Computed values

Within rev-vdW-DF2, RhCl(CO)₂ on Zn-precovered Rh(111) (15.9 Zn/nm²) (slab area 1.01 × 10⁻¹⁴ cm² per cell) (remark: it may split as it lands) is found to have a d(Rh_ads–Zn_surf), shortest of 2.54 Å, a d(Cl_ads–Zn_surf), shortest of 2.33 Å, a length of the Rh–C bond in the adsorbed state of 1.90 Å, a length of the C–O bond in the adsorbed state of 1.16 Å and a length of the Rh–Cl bond in the adsorbed state of 2.62 Å. Within PBEsol on HSE06 geometries, a substitutional Mg impurity at the B site in c-boron nitride (charge +1, spin 1, about C3v symmetry, nucleus: Mg with 4 N at 1.82 to 1.85 Å, part of the defect, 1.85 Å from the atom with the most spin) (remark: probably depends on the cell's size) is found to have a ²⁵Mg nuclear quadrupole coupling constant of -9.63 MHz and a local spin population from Voronoi analysis of 0.036 electrons.